At the PBEsol on r2SCAN+rVV10 geometries level, a perovskite-type SrTiO₃/BaTiO₃ superlattice with (001) interfaces (1 and 3 cation planes in turn, stress-free, space group Cm, pseudocubic axes a ≤ b) (remark: this method missed its lab check) shows an ion-clamped dielectric constant in the a direction of 6.03, a high-frequency relative permittivity ε∞ in the b direction of 6.03 and an ε∞ along c of 5.99.

According to PBEsol on r2SCAN+rVV10 geometries, Sn-substituted rutile TiO₂ (1 Sn_Ti per 8-f.u. cell) ((110) film at +2% biaxial strain, space group Cm, the ideal rutile cell's axes a ≤ b) (remark: this method missed its lab check) has an ion-clamped dielectric constant in the a direction of 6.47, a high-frequency relative permittivity ε∞ in the b direction of 6.47 and an ε∞ along c of 7.77.

At the DFT-LDA level, the perovskite modification of BaTiO₃ ((001) layer biaxially strained by -1%, P4mm space group, pseudocubic a axis no longer than b) (remark: the same calculation in PBEsol on the r2SCAN+rVV10 structure missed its lab check; functionals give different space groups) shows an ion-clamped dielectric constant in the a direction of 6.54, a high-frequency relative permittivity ε∞ in the b direction of 6.54 and an ε∞ along c of 5.91.

At the DFT (PBEsol) level, the perovskite modification of SrSnO₃ (epitaxial (111) film, +2% in-plane biaxial strain, P21/c symmetry, axes apc ≤ bpc ≤ cpc) (remark: the same calculation in PBEsol on the r2SCAN+rVV10 structure missed its lab check) shows an ion-clamped dielectric constant in the a direction of 4.62, a high-frequency relative permittivity ε∞ in the b direction of 4.62 and an ε∞ along c of 4.61.

At the DFT-LDA level, perovskite CaZrO3 ((001) film at +2% biaxial strain, space group P21/m, pseudocubic axes a ≤ b) (remark: the same calculation in PBEsol on the r2SCAN+rVV10 structure missed its lab check) shows an ion-clamped dielectric constant in the a direction of 4.71, a high-frequency relative permittivity ε∞ in the b direction of 4.65 and an ε∞ along c of 4.69.

According to DFT-LDA, a perovskite-type SrTiO₃/SrHfO₃ superlattice with (111) interfaces (layers 3 and 1 cation planes thick, unstressed P-1 cell, pseudo-cubic axes ordered a ≤ b ≤ c) (remark: the same calculation in PBEsol on the r2SCAN+rVV10 structure missed its lab check) has an ion-clamped dielectric constant in the a direction of 5.76, a high-frequency relative permittivity ε∞ in the b direction of 5.73 and an ε∞ along c of 5.79.

According to DFT (PBEsol), perovskite SrTiO3 with 1 Ti for Sr and 1 Sr vacancy in 8 formula units (lowest arrangement found, stress-free, space group P1, pseudocubic axes a ≤ b ≤ c) (remark: the same calculation in PBEsol on the r2SCAN+rVV10 structure missed its lab check; functionals give different space groups) has an ion-clamped dielectric constant in the a direction of 5.87, a high-frequency relative permittivity ε∞ in the b direction of 5.97 and an ε∞ along c of 5.30.

According to DFT (PBEsol), a perovskite-type SrTiO₃/LaScO₃ superlattice with (111) interfaces (repeat unit of 2 then 2 cation planes, zero applied stress, P1 symmetry, axes a ≤ b ≤ c of the pseudocubic cell) (remark: the same calculation in PBEsol on the r2SCAN+rVV10 structure missed its lab check) has an ion-clamped dielectric constant in the a direction of 5.40, a high-frequency relative permittivity ε∞ in the b direction of 5.44 and an ε∞ along c of 5.45.

According to DFT (PBEsol), perovskite SrHfO3 with 1 Mg for Hf and 2 Ta for Hf in 8 formula units (lowest arrangement found, stress-free, space group P-1, pseudocubic axes a ≤ b ≤ c) (remark: the same calculation in PBEsol on the r2SCAN+rVV10 structure missed its lab check) has an ion-clamped dielectric constant in the a direction of 4.49, a high-frequency relative permittivity ε∞ in the b direction of 4.46 and an ε∞ along c of 4.48.

According to DFT-LDA, perovskite (SrTiO₃)_8 containing 3 substitutional Zr at Ti positions (one quasirandom arrangement, vanishing stress tensor, sp. gr. P1, pseudocubic directions labeled so that a ≤ b ≤ c) (remark: the same calculation in PBEsol on the r2SCAN+rVV10 structure missed its lab check) has an ion-clamped dielectric constant in the a direction of 5.45, a high-frequency relative permittivity ε∞ in the b direction of 5.47 and an ε∞ along c of 5.49.

According to DFT-LDA, a perovskite (SrHfO₃)_8 cell with 1 H inserted interstitially and Ga occupying 1 of the Hf positions (lowest-energy configuration found, zero stress, space group P1, pseudocubic axes with a ≤ b ≤ c) (remark: the same calculation in PBEsol on the r2SCAN+rVV10 structure missed its lab check) has an ion-clamped dielectric constant in the a direction of 4.43, a high-frequency relative permittivity ε∞ in the b direction of 4.41 and an ε∞ along c of 4.37.

According to PBEsol on r2SCAN+rVV10 geometries, perovskite (SrTiO₃)_4 containing 3 substitutional Ba at Sr positions (lowest arrangement found, (110) film at +2% biaxial strain, space group Pm, pseudocubic axes a ≤ b) (remark: this method missed its lab check; for one orientation of the dopants) has an ion-clamped dielectric constant in the a direction of 5.79, a high-frequency relative permittivity ε∞ in the b direction of 5.79 and an ε∞ along c of 5.57.

At the DFT-LDA level, perovskite (SrTiO₃)_8 containing 4 substitutional Ba at Sr positions (one quasi-random cell, (001) film at -3% biaxial strain, space group P42mc, pseudocubic axes a ≤ b) (remark: the same calculation in PBEsol on the r2SCAN+rVV10 structure missed its lab check; for one orientation of the dopants) shows an ion-clamped dielectric constant in the a direction of 6.19, a high-frequency relative permittivity ε∞ in the b direction of 6.19 and an ε∞ along c of 5.32.

According to PBEsol on r2SCAN+rVV10 geometries, an anatase TiO₂ supercell of 8 formula units with 2 In and 2 Ta substituting for Ti (lowest-energy config. found, stress = 0, SG P-1, ideal anatase axes, a ≤ b) (remark: this method missed its lab check) has an ion-clamped dielectric constant in the a direction of 5.51, a high-frequency relative permittivity ε∞ in the b direction of 5.37 and an ε∞ along c of 5.15.

According to DFT (PBEsol), Be-doped rock-salt MgO (2 Be replacing Mg in 16 formula units) (lowest arrangement found, stress-free, space group Cc, pseudocubic axes a ≤ b ≤ c) (remark: the same calculation in PBEsol on the r2SCAN+rVV10 structure missed its lab check) has an ion-clamped dielectric constant in the a direction of 3.21, a high-frequency relative permittivity ε∞ in the b direction of 3.21 and an ε∞ along c of 3.18.

According to DFT-LDA, Ge-substituted rutile TiO₂ (1 Ge_Ti per 8-f.u. cell) ((101) layer strained to match IrO₂ in plane, space group P-1, indexed on the ideal rutile cell) (remark: the same calculation in PBEsol on the r2SCAN+rVV10 structure missed its lab check) has an ion-clamped dielectric constant in the a direction of 7.09, a high-frequency relative permittivity ε∞ in the b direction of 6.87 and an ε∞ along c of 8.23.

According to DFT-LDA, the perovskite modification of CaTiO₃ (epitaxial (001) film, +1% in-plane biaxial strain, P21 symmetry, axes apc ≤ bpc) (remark: the same calculation in PBEsol on the r2SCAN+rVV10 structure missed its lab check; its symmetry isn't settled) has an ion-clamped dielectric constant in the a direction of 6.29, a high-frequency relative permittivity ε∞ in the b direction of 6.31 and an ε∞ along c of 6.33.

According to DFT-LDA, an anatase TiO₂ supercell of 8 formula units with 2 Ti replaced by La and 2 H added interstitially (lowest-energy config. found, stress = 0, SG P-1, ideal anatase axes, a ≤ b) (remark: the same calculation in PBEsol on the r2SCAN+rVV10 structure missed its lab check; the anatase cell is partly reconstructed) has an ion-clamped dielectric constant in the a direction of 5.59, a high-frequency relative permittivity ε∞ in the b direction of 5.18 and an ε∞ along c of 4.97.

According to DFT (PBEsol), In/P co-substituted rutile TiO₂ (1 In and 1 P per 8 f.u., each replacing one Ti) (lowest-energy configuration found, relaxed to zero stress, space group Cm, parent rutile axes with a ≤ b) (remark: the same calculation in PBEsol on the r2SCAN+rVV10 structure missed its lab check) has an ion-clamped dielectric constant in the a direction of 5.92, a high-frequency relative permittivity ε∞ in the b direction of 5.92 and an ε∞ along c of 7.28.

According to DFT-LDA, rutile TiO2 with 2 Al for Ti and 1 O vacancy in 8 formula units (lowest arrangement found, (110) film strained 50% of the way to the lattice of IrO2, space group Cm, the ideal rutile cell's axes a ≤ b) (remark: the same calculation in PBEsol on the r2SCAN+rVV10 structure missed its lab check) has an ion-clamped dielectric constant in the a direction of 5.73, a high-frequency relative permittivity ε∞ in the b direction of 5.73 and an ε∞ along c of 6.51.

According to DFT (PBEsol), r-TiO₂ (rutile phase) ((101) film at -1% biaxial strain, space group P21/c, the ideal rutile cell's axes) (remark: the same calculation in PBEsol on the r2SCAN+rVV10 structure missed its lab check) has an ion-clamped dielectric constant in the a direction of 7.44, a high-frequency relative permittivity ε∞ in the b direction of 7.40 and an ε∞ along c of 8.79.

According to PBEsol on r2SCAN+rVV10 geometries, perovskite SrTiO₃ with 1 Ga and 1 Ta both substituting for Ti per 8 formula units (lowest arrangement found, stress-free, space group R3, pseudocubic axes a ≤ b ≤ c) (remark: this method missed its lab check) has an ion-clamped dielectric constant in the a direction of 5.79, a high-frequency relative permittivity ε∞ in the b direction of 5.79 and an ε∞ along c of 5.79.

According to DFT (PBEsol), Ge-substituted rutile TiO₂ (1 Ge_Ti per 8-f.u. cell) (C2/m phase in a (110) film, misfit strain um = 0%, referred to ideal rutile axes a ≤ b) (remark: the same calculation in PBEsol on the r2SCAN+rVV10 structure missed its lab check; for one orientation of the dopants) has an ion-clamped dielectric constant in the a direction of 6.76, a high-frequency relative permittivity ε∞ in the b direction of 6.76 and an ε∞ along c of 8.14.

At the PBEsol on r2SCAN+rVV10 geometries level, an anatase TiO₂ supercell of 8 formula units with 1 Mg and 2 Ta substituting for Ti (lowest-energy configuration found, zero stress, space group Cm, ideal anatase axes with a ≤ b) (remark: this method missed its lab check) shows an ion-clamped dielectric constant in the a direction of 5.98, a high-frequency relative permittivity ε∞ in the b direction of 5.96 and an ε∞ along c of 5.41.